Calculated properties

Formula & Space group & Case & expt. & Theory & Theoretical energy gap [eV] \\
\hline
ordered ZnS$_{0.5}$Se$_{0.25}$Te$_{0.25}$ & P3m1, No. 156 & [0001] axis strained uniaxially by -2% & - & r²SCAN & 0.9 \\
HgLiRbKF$_6$ & I$\bar{4}$m2, No. 119 & - & - & r²SCAN-L & 0.0 \\
HgZn4SeTe4 & Cm & - & - & vdW-DF-cx & 0.5 \\
WNI & - & freestanding sheet & - & GGA-PBEsol & 0.0 \\
Zr2PtPdGa2 & P-6m2 & - & - & OFR2 & 0.0 \\
K2Se5 & C2/m & - & - & AM05 & 0.8 \\
FeW$_4$MoTa$_6$ & Imm2, No. 44 & - & - & r²SCAN+rVV10 & 0.0 \\
CoMoGe & Pnma, No. 62 & - & - & WC & 0.0 \\
C5H10CdN4O4S2 & P212121 & at 6 GPa & - & HSE06+D3(BJ) & 5.2 \\
ordered GeSe$_{0.75}$Te$_{0.25}$ & Pm, No. 6 & [010] axis strained uniaxially by -1.6% & - & DD-r²SCANH & 1.0 \\
W5Mo & P4/mmm & - & - & HSE06 & 0.0 \\
ordered ZrTaTe$_{0.25}$Se$_{0.75}$ & I4mm, No. 107 & - & - & HSE06+D3(BJ) & 0.0 \\
Ru$_3$Ta$_4$ & P6/mmm, No. 191 & - & - & HSE06 & 0.0 \\
Na$_3$LaSe$_3$ & R$\bar{3}$, No. 148 & - & - & rMGGAC & 3.6 \\
Ga$_4$NAs$_3$ & P3m1, No. 156 & at the lattice parameters of Ga$_4$NP$_3$ & - & HSE06 & 0.0 \\
PbCN2 & P63/mmc & on the lattice of SnCN2 & - & WC & 0.4 \\
Y$_5$Ge$_3$ & P6$_3$/mcm, No. 193 & - & band gap 0 eV (metallic, no gap) & LAK & 0.0 \\
WCoNi6 & P4/mmm & - & - & PBEsol+SOC & 0.0 \\
PbSnCu$_8$Pt$_6$ & P$\bar{1}$, No. 2 & - & - & r²SCAN & 0.0 \\
ordered Mo$_{0.75}$W$_{0.25}$O$_3$ & Cm, No. 8 & (001) biaxial strain, ε = +3% & - & GW (G0W0 from HSE06) & 4.1 \\
Cu$_3$BrI$_2$ & Imm2, No. 44 & - & - & LDA & 0.8 \\
CrZrSi$_4$C$_6$ & Pmm2, No. 25 & - & - & r²SCAN+SOC & 0.0 \\
alpha-oxygen & C2/m, No. 12 & (100) biaxial strain, ε = -3% & - & HSE06+D3(BJ) & 4.0 \\
Lu9Al3O2 & P-3m1 & - & - & HSE06 & 0.0 \\